Calculated properties

Compound, Case, Functional, Remark, Result
"aqueous conversion of [TiF4(H2O)2]⁻ (octahedral, doublet) to [TiF4(H2O)]⁻ (trigonal bipyramidal, doublet)", equation balanced using liquid H2O, PBE0-D3(BJ)/SMD//B3LYP-D4 with no outer waters, not checked against measurements, standard free energy change ΔG° at 25 °C 6.2 kJ mol⁻¹
gas-phase reaction Pb(OMe)4 → Pb(OMe)3 + OMe, -, PBE0-D3(BJ), not checked against measurements, "bond dissociation enthalpy (BDE) at 298 K 143.3 kJ mol⁻¹; ΔrS(298 K, 1 bar) 172 J/(mol K)"
gaseous IrI4⁺, "singlet, cation of: iridium tetraiodide", PBE0-D3(BJ)//ωB97X-D3(BJ), -, ΔE(singlet → triplet) excluding zero-point energy 0.48 eV
the reaction SiH3I* → SiH3* + I* on Si-terminated TaSi2(10-12), -, rev-vdW-DF2, it probably has a faster way to split; the saddle is mainly another motion than the bond's breaking, "silicon-iodine distance in the activated complex (bond being broken) 2.51 Å; ν‡ (magnitude of the imaginary frequency, fixed slab) 36 1/cm; net atomic Bader charges summed over the adsorbate in the transition state 0.00 e; E_ZPE(TS) − E_ZPE(IS) -0.02 eV"
H2S adsorbed on fluorinated bixbyite In2O3(111) with 10.1 F per nm², "molecular adsorption, coverage 0.56 nm⁻²", RPBE-D3//r2SCAN+rVV10, not checked against measurements; one of several forms of this termination; a bond of the surface opens, "adsorption energy, defined as E(adsorbate/surface) − E(surface) − E(free adsorbate) -0.93 eV"
two-atom system of uncharged Rh and Ta in free space, "lowest electronic state found, relative to the separated-atom limit", scalar-relativistic CCSD(T), "not checked against measurements; lacks spin-orbit coupling, which matters here; less sure, as one determinant describes the pair poorly", two-body interaction energy at 1.1 Å separation 130.3 eV
amorphous Si3N4 with 4.3 NH2 and 4.3 NH per nm², "reaction N-H* + MoF6 → N-MoF5* + HF, 1.16 nm² cell, gas at 10 Pa", transition-state theory on rev-vdW-DF2//r2SCAN+rVV10, this method missed its lab check on sticking probabilities; a lower path may exist; its edge-sharing tetrahedra may be unusually reactive; one patch of a glass that a learned potential made; the slab has a lower form, "activation energy for reaction out of the adsorbed state from the Arrhenius equation at 250 °C 0.48 eV; common logarithm of the forward reaction rate coefficient (per second, from the adsorbed state) at 250 °C 7.5; log10(k_rev/s⁻¹) at 250 °C 9.2; log10 of the reaction probability per surface collision at 250 °C -2.2"
"methylated amorphous SiO2 (a model of SiOCH), with 2.8 Si-CH3 and 1.4 OH per nm²", "tetrakis(dimethylamido)hafnium adsorbed on a full inhibitor layer of (dimethylamino)trimethylsilane (bound by SiMe3(NMe2) + H* → SiC3H9* + C2H7N; 0.7 per nm²), 1.45 nm² cell", r2SCAN+rVV10, not checked against measurements; one patch of a glass that a learned potential made; the slab may have a lower form, molecular ΔE_ads (negative for binding) -0.86 eV
"rearranged configuration of clean monoclinic HfO2(001) after F-for-O substitution (11.4 O nm⁻², 2 F per O)", A = 1.05 nm² per surface cell, HSE06//r2SCAN+rVV10, "a rebuilt layer, which a real surface needn't reach", surface-modification-induced change in vacuum level relative to the electrostatic potential at the slab center -0.50 eV
"initially bare α-Al2O3(0001), after replacing 5.1 O per nm² by 2 Cl each", "reaction O(surface) + Cl2(g) → 2 Cl(surface) + 1/2 O2(g), 1.37 nm² cell", rev-vdW-DF2//r2SCAN+rVV10, "not checked against measurements; a rebuilt layer, which a real surface needn't reach", "coverage-averaged reaction energy, 0 → this coverage -0.15 eV"
"HCl on an initially clean TiO2(101) surface, anatase polymorph", "molecular adsorption, coverage 0.86 nm⁻²", ωB97M-V//r2SCAN+rVV10, not checked against measurements, "adsorption energy, defined as E(adsorbate/surface) − E(surface) − E(free adsorbate) -0.53 eV"
the gas-phase reaction Al(CH3CH(CH2)CH3)Br2 → AlHBr2 + CH3C(CH2)CH3, -, optB88-vdW//PBE0-D3(BJ), the same calculation in ωB97M-V missed its lab check on main-group barriers; the saddle lies below the separated products, ΔH‡_298 (single step) 98.4 kJ mol⁻¹
"isolated Ni adatom on the clean (010) surface of NiSi (space group Pnma, shortest axis b)", -, rev-vdW-DF2, "the same calculation in r2SCAN+rVV10 missed its lab check on barriers; the thin slab distorts; the surface is metastable, as it has a lower form", lowest hopping diffusion barrier 1.037 eV; hopping diffusion barrier along the second easiest direction 2.103 eV
L12 Al3Sc(111) / 7 atomic planes of N-terminated rock-salt TaN(111) / L12 Al3Sc(111) junction, "layers given from bottom to top, coincidence supercell of 4:13:4 surface cells, strain ≤ 2.1%, close-packed directions rotated by 14° then 14° from one crystal to the next, both leads in the same orientation", r2SCAN, this method missed its lab check; an idealized interface, "work of adhesion, TaN and upper Al3Sc 1.62 J/m^2"
pristine W(110), "reaction MoCp2H2 → C10H11Mo* + H* (by C-H scission; MoCp2H2 = bis(cyclopentadienyl)dihydridomolybdenum) at a full inhibitor layer of acetic acid (bound by AcOH → C2H3O2* + ½ H2; 7.4 per nm²), 1.48 nm² surface unit cell, gas-phase pressure of 10 Pa", transition-state theory on optB88-vdW//r2SCAN+rVV10, "not checked against measurements; from a constrained structure, not a true saddle; the final products' energy is unknown; with estimated vibrations", "log10(net TOF / s⁻¹) at 150 °C, without competing reactions -87.8; log10(net TOF / s⁻¹) at 250 °C, without competing reactions -71.2; log10(net TOF / s⁻¹) at 350 °C, without competing reactions -59.9"
clean (110) surface of RuAl, "Cl atom (bonded to Sn, and to Ru of the surface; Cl-Sn 2.78 Å, Cl-surface Ru 2.40 Å) of intact adsorbed SnCl4, coverage 1.00 × 10¹⁴ cm⁻²", r2SCAN+rVV10, "partly dissociated, with a bond stretched by over 18%; at best metastable, as a reacted form is lower", height above the topmost non-hydrogen atom of the adsorbate-free surface 2.5 Å